Computed values

YZrRh (Pnma, #62) by r²SCAN → bare intraband plasma frequency ħω_p 2.57 eV, unscreened plasma energy (minimum over polarisation directions) 2.16 eV, lowest plasmon energy ħω_pl 12.96 eV, percentage of solar radiation absorbed by an opaque slab 48 %, VLT (10 nm film) 30 %, spectral width of the indefinite-permittivity range 0.00 eV
AsP2 (C2/m, #12) by r2SCAN+rVV10 → bare intraband plasma frequency ħω_p 3.42 eV, unscreened plasma energy (minimum over polarisation directions) 0.47 eV, lowest plasmon energy ħω_pl 18.17 eV, percentage of solar radiation absorbed by an opaque slab 61 %, VLT (10 nm film) 53 %, spectral width of the indefinite-permittivity range 1.14 eV
Pt7SnGe2 (I4/mmm, #139) by r²SCAN → bare intraband plasma frequency ħω_p 4.41 eV, unscreened plasma energy (minimum over polarisation directions) 4.27 eV, lowest plasmon energy ħω_pl 17.18 eV, plasmonic figure of merit −ε′/ε″ at 633 nm 0.03, percentage of solar radiation absorbed by an opaque slab 41 %, VLT (10 nm film) 19 %
Y2Cu2Bi (P4/mbm, #127) by r²SCAN → bare intraband plasma frequency ħω_p 3.04 eV, unscreened plasma energy (minimum over polarisation directions) 2.59 eV, lowest plasmon energy ħω_pl 13.91 eV, percentage of solar radiation absorbed by an opaque slab 44 %, VLT (10 nm film) 23 %, spectral width of the indefinite-permittivity range 0.00 eV
Mg5Pd2Zn5 (Immm, #71) by r²SCAN → bare intraband plasma frequency ħω_p 5.95 eV, unscreened plasma energy (minimum over polarisation directions) 5.33 eV, lowest plasmon energy ħω_pl 12.42 eV, plasmonic figure of merit −ε′/ε″ at 633 nm 0.84, percentage of solar radiation absorbed by an opaque slab 26 %, VLT (10 nm film) 23 %
Sr3Zn4 (Cmcm, #63) by r²SCAN → bare intraband plasma frequency ħω_p 2.98 eV, unscreened plasma energy (minimum over polarisation directions) 1.60 eV, lowest plasmon energy ħω_pl 10.17 eV, plasmonic figure of merit −ε′/ε″ at 633 nm 0.71, percentage of solar radiation absorbed by an opaque slab 35 %, VLT (10 nm film) 36 %
Hf6O (P-31m, #162) by r²SCAN → bare intraband plasma frequency ħω_p 3.14 eV, unscreened plasma energy (minimum over polarisation directions) 2.54 eV, lowest plasmon energy ħω_pl 9.32 eV, percentage of solar radiation absorbed by an opaque slab 45 %, VLT (10 nm film) 20 %, spectral width of the indefinite-permittivity range 0.00 eV
V9Cu (Cmmm) by r²SCAN → bare intraband plasma frequency ħω_p 5.83 eV, unscreened plasma energy (minimum over polarisation directions) 3.87 eV, lowest plasmon energy ħω_pl 10.75 eV, percentage of solar radiation absorbed by an opaque slab 35 %, VLT (10 nm film) 21 %, spectral width of the indefinite-permittivity range 0.00 eV
Mg3Pd2Au (P4/mmm) by r²SCAN → bare intraband plasma frequency ħω_p 7.45 eV, unscreened plasma energy (minimum over polarisation directions) 7.32 eV, lowest plasmon energy ħω_pl 13.85 eV, plasmonic figure of merit −ε′/ε″ at 633 nm 1.5, percentage of solar radiation absorbed by an opaque slab 20 %, VLT (10 nm film) 39 %
PdZn5 (Cmmm, #65) by r²SCAN → bare intraband plasma frequency ħω_p 8.55 eV, unscreened plasma energy (minimum over polarisation directions) 8.16 eV, lowest plasmon energy ħω_pl 12.86 eV, plasmonic figure of merit −ε′/ε″ at 633 nm 0.84, percentage of solar radiation absorbed by an opaque slab 23 %, VLT (10 nm film) 23 %
V3W4Cr (P4/mmm) by r²SCAN → bare intraband plasma frequency ħω_p 6.70 eV, unscreened plasma energy (minimum over polarisation directions) 6.10 eV, lowest plasmon energy ħω_pl 12.21 eV, percentage of solar radiation absorbed by an opaque slab 36 %, VLT (10 nm film) 16 %, spectral width of the indefinite-permittivity range 0.00 eV
Sr2Au6ZnAl (C2/m, #12) by r²SCAN → bare intraband plasma frequency ħω_p 4.22 eV, unscreened plasma energy (minimum over polarisation directions) 3.37 eV, plasmonic figure of merit −ε′/ε″ at 633 nm 0.65, percentage of solar radiation absorbed by an opaque slab 33 %, VLT (10 nm film) 31 %, spectral width of the indefinite-permittivity range 0.00 eV
La2InGe2 (P4/mbm) by r²SCAN → bare intraband plasma frequency ħω_p 3.13 eV, unscreened plasma energy (minimum over polarisation directions) 2.68 eV, lowest plasmon energy ħω_pl 13.58 eV, percentage of solar radiation absorbed by an opaque slab 45 %, VLT (10 nm film) 21 %, spectral width of the indefinite-permittivity range 0.00 eV
Hf2Ni2Sn (P4/mbm, #127) by r²SCAN → bare intraband plasma frequency ħω_p 3.91 eV, unscreened plasma energy (minimum over polarisation directions) 2.43 eV, lowest plasmon energy ħω_pl 16.76 eV, percentage of solar radiation absorbed by an opaque slab 42 %, VLT (10 nm film) 19 %, spectral width of the indefinite-permittivity range 0.19 eV
ZrNbCu2Sn4 (P4mm, #99) by r²SCAN → bare intraband plasma frequency ħω_p 2.53 eV, unscreened plasma energy (minimum over polarisation directions) 1.76 eV, lowest plasmon energy ħω_pl 15.75 eV, percentage of solar radiation absorbed by an opaque slab 44 %, VLT (10 nm film) 16 %, spectral width of the indefinite-permittivity range 0.00 eV
RhCu7 (Fm-3m, #225) by r²SCAN → bare intraband plasma frequency ħω_p 5.40 eV, plasmonic figure of merit −ε′/ε″ at 633 nm 0.67, percentage of solar radiation absorbed by an opaque slab 30 %, VLT (10 nm film) 22 %, mean imaginary part of the interband dielectric function from 800 to 2500 nm 43
PtAu (Cmmm) by r²SCAN → bare intraband plasma frequency ħω_p 7.62 eV, unscreened plasma energy (minimum over polarisation directions) 7.27 eV, plasmonic figure of merit −ε′/ε″ at 633 nm 0.85, percentage of solar radiation absorbed by an opaque slab 27 %, VLT (10 nm film) 27 %, spectral width of the indefinite-permittivity range 0.00 eV
NiPt2Zn3 (P4/mmm, #123) by r²SCAN → bare intraband plasma frequency ħω_p 6.61 eV, unscreened plasma energy (minimum over polarisation directions) 6.18 eV, plasmonic figure of merit −ε′/ε″ at 633 nm 0.46, percentage of solar radiation absorbed by an opaque slab 35 %, VLT (10 nm film) 31 %, spectral width of the indefinite-permittivity range 0.00 eV
Sr2AgAu4Zn3 (P-4m2, #115) by r²SCAN → bare intraband plasma frequency ħω_p 5.32 eV, unscreened plasma energy (minimum over polarisation directions) 4.53 eV, lowest plasmon energy ħω_pl 8.09 eV, plasmonic figure of merit −ε′/ε″ at 633 nm 0.89, percentage of solar radiation absorbed by an opaque slab 26 %, VLT (10 nm film) 31 %
Sc2IrGa5 (I4/mmm, #139) by r²SCAN → bare intraband plasma frequency ħω_p 5.76 eV, unscreened plasma energy (minimum over polarisation directions) 5.38 eV, lowest plasmon energy ħω_pl 14.83 eV, plasmonic figure of merit −ε′/ε″ at 633 nm 0.06, percentage of solar radiation absorbed by an opaque slab 36 %, VLT (10 nm film) 18 %
Ag4Zn2Al5 (C2/m, #12) by r²SCAN → bare intraband plasma frequency ħω_p 5.64 eV, unscreened plasma energy (minimum over polarisation directions) 5.26 eV, lowest plasmon energy ħω_pl 11.96 eV, plasmonic figure of merit −ε′/ε″ at 633 nm 0.27, percentage of solar radiation absorbed by an opaque slab 30 %, VLT (10 nm film) 11 %
Ca4TlPb3 (P4/mmm, #123) by r²SCAN → bare intraband plasma frequency ħω_p 5.87 eV, unscreened plasma energy (minimum over polarisation directions) 3.67 eV, lowest plasmon energy ħω_pl 11.72 eV, plasmonic figure of merit −ε′/ε″ at 633 nm 2.3, percentage of solar radiation absorbed by an opaque slab 25 %, VLT (10 nm film) 56 %
Y2CuZn (P4/mmm, #123) by r²SCAN → bare intraband plasma frequency ħω_p 4.20 eV, unscreened plasma energy (minimum over polarisation directions) 4.10 eV, lowest plasmon energy ħω_pl 12.24 eV, plasmonic figure of merit −ε′/ε″ at 633 nm 0.11, percentage of solar radiation absorbed by an opaque slab 44 %, VLT (10 nm film) 38 %
Ni4RhCu4 (I4/mmm, #139) by r²SCAN → bare intraband plasma frequency ħω_p 5.54 eV, unscreened plasma energy (minimum over polarisation directions) 5.47 eV, plasmonic figure of merit −ε′/ε″ at 633 nm 0.76, percentage of solar radiation absorbed by an opaque slab 28 %, VLT (10 nm film) 26 %, spectral width of the indefinite-permittivity range 0.00 eV
ZrRhZn2 (Pmmn, #59) by r²SCAN → bare intraband plasma frequency ħω_p 4.11 eV, unscreened plasma energy (minimum over polarisation directions) 3.59 eV, lowest plasmon energy ħω_pl 14.92 eV, percentage of solar radiation absorbed by an opaque slab 46 %, VLT (10 nm film) 20 %, spectral width of the indefinite-permittivity range 0.00 eV
La5RuGe2 (Pbam, #55) by r²SCAN → bare intraband plasma frequency ħω_p 2.07 eV, unscreened plasma energy (minimum over polarisation directions) 1.94 eV, lowest plasmon energy ħω_pl 12.06 eV, percentage of solar radiation absorbed by an opaque slab 47 %, VLT (10 nm film) 25 %, spectral width of the indefinite-permittivity range 0.00 eV
ScZr2Mn (I4/mmm, #139) by r²SCAN → bare intraband plasma frequency ħω_p 2.46 eV, unscreened plasma energy (minimum over polarisation directions) 2.24 eV, lowest plasmon energy ħω_pl 15.01 eV, plasmonic figure of merit −ε′/ε″ at 633 nm 0.11, percentage of solar radiation absorbed by an opaque slab 39 %, VLT (10 nm film) 19 %
La2Mg3Sn2 (C2/m, #12) by r²SCAN → bare intraband plasma frequency ħω_p 2.69 eV, unscreened plasma energy (minimum over polarisation directions) 2.27 eV, lowest plasmon energy ħω_pl 12.12 eV, percentage of solar radiation absorbed by an opaque slab 47 %, VLT (10 nm film) 23 %, spectral width of the indefinite-permittivity range 0.00 eV
Fe3Zn (Cmmm, #65) by r²SCAN → bare intraband plasma frequency ħω_p 4.26 eV, unscreened plasma energy (minimum over polarisation directions) 1.56 eV, lowest plasmon energy ħω_pl 15.69 eV, plasmonic figure of merit −ε′/ε″ at 633 nm 0.24, percentage of solar radiation absorbed by an opaque slab 37 %, VLT (10 nm film) 22 %
Hf5PdSn3 (P6_3/mcm, #193) by r²SCAN → bare intraband plasma frequency ħω_p 2.89 eV, unscreened plasma energy (minimum over polarisation directions) 2.02 eV, lowest plasmon energy ħω_pl 15.77 eV, percentage of solar radiation absorbed by an opaque slab 47 %, VLT (10 nm film) 26 %, spectral width of the indefinite-permittivity range 0.00 eV
MgAu3Zn3 (R-3) by r²SCAN → bare intraband plasma frequency ħω_p 5.35 eV, unscreened plasma energy (minimum over polarisation directions) 5.13 eV, plasmonic figure of merit −ε′/ε″ at 633 nm 0.53, percentage of solar radiation absorbed by an opaque slab 30 %, VLT (10 nm film) 18 %, spectral width of the indefinite-permittivity range 0.00 eV
In7Sn3Bi2 (P2/m, #10) by r²SCAN → bare intraband plasma frequency ħω_p 6.99 eV, unscreened plasma energy (minimum over polarisation directions) 6.79 eV, lowest plasmon energy ħω_pl 11.98 eV, plasmonic figure of merit −ε′/ε″ at 633 nm 1.5, percentage of solar radiation absorbed by an opaque slab 15 %, VLT (10 nm film) 14 %